The Fe_i defect in 4H-carborundum (4H polytype, charge -1, spin 1/2, about C1 symmetry, nucleus: C with 4 Si at 1.80 to 2.03 Å and 1 Fe at 1.98 Å, 1.98 Å from the atom with the most spin) was studied in DD-PBE0 on HSE06 geometries, where its ¹³C isotropic hyperfine parameter a_iso equals -3.60 MHz, its anisotropic ¹³C HFC A_aniso (A∥ = A_iso + 2A_aniso) equals 4.88 MHz and its net unpaired spin inside the atomic Voronoi polyhedron equals 0.056 electrons.